Simulation summary

With r²SCAN+rVV10, we obtain for Sr4PbCl10 (strontium lead chloride) in No. 87 an atomic volume of 28 Å³ per atom. Calculations on Ti3GaN (titanium gallium nitride) in No. 221 with r2SCAN meta-GGA yield an average Ti Bader charge of 1.23 e, an average Ga Bader charge of -1.63 e and an average N Bader charge of -2.06 e. Calculations on CaY2Au4Zn in R-3m with r2SCAN meta-GGA yield a R at λ = 450 nm of 51 %, a R at λ = 550 nm of 55 %, a R at λ = 633 nm of 61 % and a R at λ = 650 nm of 63 %. With r²SCAN+SOC, we obtain for Sr2Ge3O8 in No. 14 a spin-splitting energy ΔE (VB) of 0.00 meV, a linear-in-k valence-band spin-splitting parameter of 0.00 eV Å, a spin splitting of the conduction band of 0.00 meV and a spin-splitting coefficient αCB of 0.00 eV Å.